Calculations on the He interstitial (He_i) in PtPd2NaGeSi (Imm2) with r2SCAN meta-GGA (remark: in a cell of 12 atoms) yield a binding energy of an extra helium atom to the host lattice of -0.78 eV and a relaxation volume of one He interstitial of 3.1 Å3.